DFT results

Compound, Symmetry, Case, Functional, Remark, Result
LuNi4B, P6/mmm, "(10-11) slab, nonmagnetic calculation", RPBE, -, electron work function 3.8 eV
Fe3Si, Fm-3m, (110) slab, RPBE, "on (110), next to Fe", RPBE energy of H2O fragments coadsorbed on neighboring sites -0.50 eV
Pt3Au2, R-3m, -, r2SCAN meta-GGA, -, magnetization M 0.0 μB per atom
CaPbTeO6, P312, -, r2SCAN+rVV10, -, heat of formation -1.7 eV per atom